Simulation summary

CH₃CH₂OH* dissociation to CH₃CHOH* + H* on CH₂CHCHCH₂/Ru(0001) with 2.0 CH₂CHCHCH₂ species/nm², lateral cell area: 1.02 nm² | r2SCAN+rVV10//rev-vdW-DF2 (remark: the same calculation in rev-vdW-DF2 missed its lab check on clean surfaces' barriers; any barrier to entering the layer is left out) | transition-state energy relative to the gas-phase reactant: -0.04 eV
reaction Mo(PhEt)2* → Mo(cyclo[C(CHCH3)CHCHCHCHCH])(PhEt)* + H* on Mo(110) precovered with 9.1 CO per nm², 1.75 nm² cell, PhEt: ethylbenzene | rev-vdW-DF2 (remark: this method missed its lab check on clean surfaces' barriers; any barrier to entering the layer is left out) | transition-state energy relative to the gas-phase reactant: -1.40 eV
dissociation of adsorbed Co(CH₂CHCH₂)(CO)₃ into adsorbed Co(CO)₃ and CH₂CHCH₂ on Si-terminated CoSi₂(111) with 8.1 preadsorbed Cl atoms per nm², lateral cell area: 1.49 nm² | RPBE//rev-vdW-DF2 (remark: the surface itself rearranges; a lower path may have been missed) | transition-state energy relative to the gas-phase reactant: 3.35 eV
reaction RhCp(CO)2* → Rh(cyclo[CCHCHCHCH])(CO)2* + H* on Rh(211) precovered with 11.2 H per nm², lateral cell area: 1.78 nm² | optB88-vdW//rev-vdW-DF2 (remark: the same calculation in rev-vdW-DF2 missed its lab check on clean surfaces' barriers; the barrier may be too low, as DFT didn't follow the whole path; DFT didn't follow the whole path; the saddle is mainly another motion than the bond's breaking) | transition-state energy relative to the gas-phase reactant: -2.63 eV
HCOOH* → CHOH* + O* on acac-precovered Ir(211) (1.6 acac/nm²), 1.82 nm² cell, acac: acetylacetonate | optB88-vdW//rev-vdW-DF2 (remark: the same calculation in rev-vdW-DF2 missed its lab check on clean surfaces' barriers; the layer has a lower arrangement that the search missed; counts from the reactant's rearranged layer; the top may be too high, as its layer is in a higher form than the reactant's; the search may have missed a lower arrangement of the layer; any barrier to entering the layer is left out) | transition-state energy relative to the gas-phase reactant: -0.32 eV
reaction Al(CH3)2Cl* → Al(CH3)Cl* + CH3* on Al-terminated γ-TiAl(110) precovered with 17.5 Al per nm², lateral cell area: 1.37 nm² | rev-vdW-DF2 (remark: this method missed its lab check on clean surfaces' barriers; the barrier may be too high, as the path starts above the reactants' lowest state) | transition-state energy relative to the gas-phase reactant: -0.60 eV | change in transition-state energy from the clean surface, with both energies relative to the gas: 0.63 eV
reaction AlI3* → AlI2* + I* on Al-terminated θ-CuAl2(001) precovered with 2.2 Me-amd per nm², 1.83 nm² cell, Me-amd: N,N'-dimethylacetamidinate | RPBE//rev-vdW-DF2 (remark: the layer has a lower arrangement that the search missed; the layer rearranges into a higher form than its reference, and a lower one may exist) | transition-state energy relative to the gas-phase reactant: -0.02 eV